{"compound": "substitutional defect Ga_Se in an unsupported 2H-MoSe2 sheet one monolayer thick", "method": "hybrid DFT (HSE06)", "remark": "such values missed their lab check", "trap level E_t − E_v (+/0) [eV]": 0.34, "trap depth E_c − E_t (+/0) [eV]": 1.63, "position of the +1/0 defect transition level relative to E_vac [eV]": -5.38, "trap level E_t − E_v (0/-) [eV]": 1.13, "trap depth E_c − E_t (0/-) [eV]": 0.85, "position of the 0/-1 defect transition level relative to E_vac [eV]": -4.59}
{"compound": "zircon-type HfSiO4", "system": "Vac_O-H_i pair, most stable geometry for each charge state", "method": "hybrid DFT (HSE06)", "remark": "not checked against measurements", "trap level E_t − E_v (2-/3-) [eV]": 6.52, "shift per unit pressure of the (-2/-3) defect level measured from the valence band edge, E_T − E_V [meV/GPa]": 19, "pressure dependence of the (-2/-3) level depth below E_C, d(E_C − E_T)/dP [meV/GPa]": 6}
{"compound": "Al1 As1", "system": "I_As", "method": "G₀W₀@r2SCAN + r2SCAN relaxation energies", "remark": "a charge may not be stable; not converged with the cell's size; not checked against measurements", "trap level E_t − E_v (2+/+) [eV]": 1.81, "trap level E_t − E_v (+/0) [eV]": 1.91}
{"compound": "tetragonal rutile SnO2", "system": "Ag_i", "method": "DD-RSH-CAM", "remark": "a lower state may be missing; less sure for a partly filled d or f shell; the host's gap may be too wide; this method missed its lab check", "trap level E_t − E_v (3+/2+) [eV]": 0.98, "trap depth E_c − E_t (3+/2+) [eV]": 3.16, "trap level E_t − E_v (2+/+) [eV]": 2.19, "trap depth E_c − E_t (2+/+) [eV]": 1.95}
{"compound": "zincblende SiGe", "system": "Cu_i, ordered alloy, ground-state structure in each charge state", "method": "DD-r2SCAN", "remark": "not checked against measurements", "trap level E_t − E_v (+/0) [eV]": 0.80, "shift per unit pressure of the (+1/0) defect level measured from the valence band edge, E_T − E_V [meV/GPa]": -2, "pressure dependence of the (+1/0) level depth below E_C, d(E_C − E_T)/dP [meV/GPa]": -14}
{"compound": "beta-Si3N4", "space_group": "P63/m", "system": "Cd on Si's site, in its lowest form at each charge", "method": "DFT (r2SCAN)", "remark": "not checked against measurements", "trap level E_t − E_v (-/2-) [eV]": 0.96, "shift per unit pressure of the (-1/-2) defect level measured from the valence band edge, E_T − E_V [meV/GPa]": 3, "pressure dependence of the (-1/-2) level depth below E_C, d(E_C − E_T)/dP [meV/GPa]": 11}
{"compound": "diamond-cubic Ge", "space_group": "Fd-3m", "system": "O on Ge's site, in its lowest form at each charge", "method": "DFT (r2SCAN)", "trap level E_t − E_v (-/2-) [eV]": 0.42, "shift per unit pressure of the (-1/-2) defect level measured from the valence band edge, E_T − E_V [meV/GPa]": 18, "pressure dependence of the (-1/-2) level depth below E_C, d(E_C − E_T)/dP [meV/GPa]": 28}
{"compound": "3C-SiC", "system": "Ag_i", "method": "r2SCAN with HSE06 band edges + a hydrogenic model with r2SCAN's band mass", "remark": "a lower state may be missing; less sure for a partly filled d or f shell", "trap level E_t − E_v (+/0) [eV]": 2.19, "trap depth E_c − E_t (+/0) [eV]": 0.04}
{"compound": "As1 In4 P3", "space_group": "P-43m", "system": "F_P, alloy with an ordered atomic arrangement", "method": "DD-RSH-CAM", "trap level E_t − E_v (2+/0) [eV]": 0.51, "trap depth E_c − E_t (2+/0) [eV]": 0.66}
{"compound": "zincblende ZnS", "system": "Vac_Zn, most stable geometry for each charge state", "method": "DD-r2SCAN", "remark": "not checked against measurements", "trap level E_t − E_v (0/2-) [eV]": 1.09, "shift per unit pressure of the (0/-2) defect level measured from the valence band edge, E_T − E_V [meV/GPa]": -29, "pressure dependence of the (0/-2) level depth below E_C, d(E_C − E_T)/dP [meV/GPa]": 90}
{"compound": "Ga1 N1", "system": "Pd_Ga", "method": "r2SCAN with HSE06 band edges", "remark": "less sure for a partly filled d or f shell; the host's gap may be too narrow", "trap level E_t − E_v (2+/+) [eV]": 0.36, "trap depth E_c − E_t (2+/+) [eV]": 2.85, "trap level E_t − E_v (+/0) [eV]": 0.80, "trap depth E_c − E_t (+/0) [eV]": 2.42, "trap level E_t − E_v (0/-) [eV]": 2.28, "trap depth E_c − E_t (0/-) [eV]": 0.94}
{"compound": "an adatom of H on free-standing monolayer GeS (puckered)", "method": "r2SCAN+rVV10", "remark": "one charge is never the lowest in HSE06 (negative U); such values missed their lab check", "trap level E_t − E_v (+/0) [eV]": 1.24, "trap depth E_c − E_t (+/0) [eV]": 0.74, "position of the +1/0 defect transition level relative to E_vac [eV]": -4.10, "trap level E_t − E_v (0/-) [eV]": 1.02, "trap depth E_c − E_t (0/-) [eV]": 0.96, "position of the 0/-1 defect transition level relative to E_vac [eV]": -4.32}
{"compound": "B-Ta2O5", "space_group": "C2/c", "system": "interstitial W", "method": "DD-RSH-CAM", "remark": "a lower state may be missing; spin-orbit coupling matters here, and is left out; less sure for a partly filled d or f shell; this method missed its lab check", "trap level E_t − E_v (+/0) [eV]": 4.50, "trap depth E_c − E_t (+/0) [eV]": 1.15}
{"compound": "Ta substitutional at the Hf site of freestanding single-layer 1T-HfSe2", "method": "r2SCAN+rVV10", "remark": "such values missed their lab check", "trap level E_t − E_v (+/0) [eV]": 0.54, "trap depth E_c − E_t (+/0) [eV]": 0.41, "position of the +1/0 defect transition level relative to E_vac [eV]": -5.36, "trap level E_t − E_v (0/-) [eV]": 0.94, "trap depth E_c − E_t (0/-) [eV]": 0.01, "position of the 0/-1 defect transition level relative to E_vac [eV]": -4.96}
{"compound": "Zn2SnO4", "space_group": "P4122", "system": "Bi on Zn's site, on the 4c site with 4 O neighbours at a mean 1.99 Å", "method": "r2SCAN with HSE06 band edges", "remark": "not converged with the cell's size; spin-orbit coupling matters here, and is left out; a charge may not be stable; an unsure finite-size correction; the carriers may be the host's own; the host's gap may be too narrow", "trap level E_t − E_v (3+/2+) [eV]": 0.26, "trap depth E_c − E_t (3+/2+) [eV]": 3.01}
{"compound": "monoclinic HfO2", "system": "La_Hf-H_i pair, total magnetization (μB): 1 for q = -1, 0 for q = -2, metastable minimum for q = -1", "method": "DD-r2SCAN", "remark": "one charge is never the lowest (negative U)", "trap level E_t − E_v (-/2-) [eV]": 3.00, "trap depth E_c − E_t (-/2-) [eV]": 3.58}
{"compound": "As1 In1", "system": "N_i", "method": "hybrid DFT (HSE06)", "remark": "a lower state may be missing; spin-orbit coupling matters here, and is left out; this method missed its lab check", "trap level E_t − E_v (+/0) [eV]": 0.27, "trap depth E_c − E_t (+/0) [eV]": 0.16}
{"compound": "selenium interstitial embedded in the layer of an unsupported 1T-PtSe2 monolayer", "method": "rev-vdW-DF2", "remark": "the same atoms are lower as another defect; such values missed their lab check", "trap level E_t − E_v (2+/+) [eV]": -0.66, "trap depth E_c − E_t (2+/+) [eV]": 1.96, "position of the +2/+1 defect transition level relative to E_vac [eV]": -6.52, "trap level E_t − E_v (+/0) [eV]": 0.08, "trap depth E_c − E_t (+/0) [eV]": 1.22, "position of the +1/0 defect transition level relative to E_vac [eV]": -5.78}
{"compound": "Ga1 In1 O4 Zn1", "space_group": "R3m", "system": "Ti_i", "method": "r2SCAN with HSE06 band edges + a polaron self-interaction correction", "remark": "a lower state may be missing; less sure for a partly filled d or f shell; an unsure finite-size correction; the host's gap may be too narrow; the guest may have taken a host atom's site", "trap level E_t − E_v (4+/3+) [eV]": 2.07, "trap depth E_c − E_t (4+/3+) [eV]": 0.96}
{"compound": "B4 C1", "space_group": "Cm", "system": "F_C, Wyckoff 2a site, 4-fold coordinated by B, mean neighbour distance 1.56 Å", "method": "DD-RSH-CAM", "trap level E_t − E_v (+/-) [eV]": 1.82, "trap depth E_c − E_t (+/-) [eV]": 2.19}
{"compound": "Ge_Se in a puckered GeSe single layer without substrate", "method": "dielectric-dependent range-separated hybrid r2SCAN", "remark": "depends on the cell's size; an unsure charge correction; such values missed their lab check", "trap level E_t − E_v (2+/+) [eV]": -0.31, "trap depth E_c − E_t (2+/+) [eV]": 2.96, "position of the +2/+1 defect transition level relative to E_vac [eV]": -5.82}
{"compound": "Hf1 O4 Zr1", "space_group": "Pc", "system": "Al_Zr-C_O pair, ordered alloy, ground-state structure in each charge state", "method": "hybrid DFT (HSE06)", "remark": "the pair may not be bound; its two charges lie on unlike sites or axes; not checked against measurements", "trap level E_t − E_v (0/3-) [eV]": 3.64, "shift per unit pressure of the (0/-3) defect level measured from the valence band edge, E_T − E_V [meV/GPa]": 7, "pressure dependence of the (0/-3) level depth below E_C, d(E_C − E_T)/dP [meV/GPa]": 4}
{"compound": "interstitial Sb atom in amorphous hydrogenated silicon carbonitride, a-SiCN:H, containing 39 at.% H", "system": "mean over the most stable site of each cell", "method": "DD-PBE0 on r2SCAN geometries", "remark": "not checked against measurements; the glass is a bond-switching model", "trap level E_t − E_v (3+/2+) [eV]": 0.36, "trap level E_t − E_v (2+/+) [eV]": 0.95, "trap level E_t − E_v (+/0) [eV]": 2.18, "trap level E_t − E_v (0/-) [eV]": 3.35}
{"compound": "wurtzite ZnO", "space_group": "P63mc", "system": "Mn on Zn's site, in its lowest form at each charge", "method": "DD-r2SCAN", "remark": "not checked against measurements", "trap level E_t − E_v (2+/+) [eV]": 0.37, "shift per unit pressure of the (+2/+1) defect level measured from the valence band edge, E_T − E_V [meV/GPa]": -17, "pressure dependence of the (+2/+1) level depth below E_C, d(E_C − E_T)/dP [meV/GPa]": 33}